{"compound": "rhombohedral BaHfO2F2", "space_group": "R3m, #160", "system": "at 1.5 gigapascals", "method": "GGA-PBE", "change in volume [%]": -1.293}
{"compound": "PtSiCSn", "space_group": "P3m1", "system": "at 9 GPa", "method": "GGA-PBE", "change in volume [%]": -6.803}
{"compound": "PbVO2S", "space_group": "P4/mmm", "system": "at 6 GPa", "method": "GGA-PBE", "change in volume [%]": -4.842}
{"compound": "tetragonal tantalum niobium oxide TaNbO5", "space_group": "I4mm, #107", "system": "at 4 gigapascals", "method": "GGA-PBE", "change in volume [%]": -2.771}
{"compound": "tetragonal cadmium zinc telluride Cd2ZnTe3", "space_group": "I-4m2, #119", "system": "at 1 gigapascals", "method": "GGA-PBEsol", "change in volume [%]": -2.123}
{"compound": "Ag2In", "space_group": "P63/mmc", "system": "at 10 GPa", "method": "GGA-PBE", "change in volume [%]": -9.783}
{"compound": "tetragonal niobium tungsten oxide NbWO5", "space_group": "I4mm, #107", "system": "at 6 gigapascals", "method": "GGA-PBE", "change in volume [%]": -4.338}
{"compound": "tetragonal lithium bismuth hafnium oxide LiBiHf2O6", "space_group": "I-42m, #121", "system": "at 8 gigapascals", "method": "GGA-PBEsol", "change in volume [%]": -4.625}
{"compound": "CuSn3O4", "space_group": "P4mm", "system": "at 1.5 GPa", "method": "r2SCAN+rVV10", "change in volume [%]": -3.944}
{"compound": "rhombohedral cobalt nickel silicide CoNi4Si10", "space_group": "R-3m, #166", "system": "at 3 gigapascals", "method": "GGA-PBEsol", "change in volume [%]": -1.713}
{"compound": "tetragonal ordered Mg0.5Cd0.5PbO2", "space_group": "P4mm, #99", "system": "at 6 gigapascals", "method": "rev-vdW-DF2", "change in volume [%]": -14.41}
{"compound": "CaCu5-type LaNi5", "system": "at 8 gigapascals", "method": "GGA-PBEsol", "change in volume [%]": -4.531}
{"compound": "tetragonal lanthanum cobalt tin oxide La2CoSnO6", "space_group": "P4/mmm, #123", "system": "at 9 gigapascals", "method": "GGA-PBEsol", "change in volume [%]": -4.468}
{"compound": "tetragonal copper gallium oxide CuGaO2", "space_group": "I4mm, #107", "system": "at 12 gigapascals", "method": "r2SCAN+D3(BJ)", "change in volume [%]": -14.36}
{"compound": "tetragonal zirconium tungsten oxide ZrWO5", "space_group": "I4mm, #107", "system": "at 10 gigapascals", "method": "LDA", "change in volume [%]": -15.96}
{"compound": "Al2PAs", "space_group": "R3m", "system": "at 3 GPa", "method": "GGA-PBEsol", "change in volume [%]": -3.457}
{"compound": "trigonal intermetallic Pt2CuAl6", "space_group": "P-3m1, #164", "system": "at 6 gigapascals", "method": "r²SCAN", "change in volume [%]": -4.214}
{"compound": "hexagonal titanium molybdenum sulfide TiMoS4", "space_group": "P-6m2, #187", "system": "at 6 gigapascals", "method": "PBE+D3(BJ)", "change in volume [%]": -8.494}
{"compound": "rhombohedral ordered Hf0.5Zr0.25Ti0.25O2", "space_group": "R3m, #160", "system": "at 2 gigapascals", "method": "r²SCAN", "change in volume [%]": -0.739}
{"compound": "trigonal potassium silver bromide KAgBr2", "space_group": "P-3m1, #164", "system": "at 2 gigapascals", "method": "r²SCAN", "change in volume [%]": -6.055}
{"compound": "tetragonal ordered W0.75Mo0.25O3", "space_group": "I4mm, #107", "system": "at 4 gigapascals", "method": "r²SCAN", "change in volume [%]": -2.408}
{"compound": "hexagonal ordered InGa0.5Al0.5S3", "space_group": "P-6m2, #187", "system": "at 4 gigapascals", "method": "GGA-PBEsol", "change in volume [%]": -4.280}
{"compound": "trigonal ordered MoS1.75Se0.25", "space_group": "P3m1, #156", "system": "at 3 gigapascals", "method": "PBE+D3(BJ)", "change in volume [%]": -4.633}
{"compound": "tetragonal strontium lead titanium oxide SrPbTi2O6", "space_group": "I-42m, #121", "system": "at 12 gigapascals", "method": "GGA-PBEsol", "change in volume [%]": -5.549}
{"compound": "rhombohedral scandium aluminum oxide ScAlO3", "space_group": "R3c, #161", "system": "at 2 gigapascals", "method": "GGA-PBEsol", "change in volume [%]": -1.073}
{"compound": "TaC", "space_group": "P3m1", "system": "at 2 GPa", "method": "GGA-PBEsol", "change in volume [%]": -0.837}
{"compound": "rhombohedral titanium molybdenum nitride TiMoN2", "space_group": "R-3m, #166", "system": "at 3 gigapascals", "method": "GGA-PBE", "change in volume [%]": -0.961}
{"compound": "ThRh2", "space_group": "P63/mmc", "system": "at 4.5 GPa", "method": "r²SCAN", "change in volume [%]": -2.695}
{"compound": "hexagonal ZnSiN2", "space_group": "P-6m2, #187", "system": "at 1.5 gigapascals", "method": "r2SCAN+rVV10", "change in volume [%]": -1.951}
{"compound": "tetragonal tantalum tungsten chromium nitride Ta3W2Cr3N4", "space_group": "P4mm, #99", "system": "at 4 gigapascals", "method": "GGA-PBE", "change in volume [%]": -1.258}
{"compound": "hexagonal SbTaP2I2", "space_group": "P-6m2, #187", "system": "at 0.5 gigapascals", "method": "PBE+D3(BJ)", "change in volume [%]": -1.385}
{"compound": "tetragonal Ba2MgCl4I2", "space_group": "I4/mmm, #139", "system": "at 1.5 gigapascals", "method": "GGA-PBEsol", "change in volume [%]": -5.808}